## Sr₂Cu₃Al₆ (P31m, no. 157), neutral aluminum on the copper site, 33-atom cell
DFT (PBEsol) results
mean density of states in a window of roughly ±0.4 eV centred on EF: 0.444 states/eV per atom

## Ba₂AgO₆I (R3̄, no. 148), selenium incorporated on the iodine sublattice, 1 in 4
r²SCAN+D3(BJ) results
substitution energy E_sub: 0.50 eV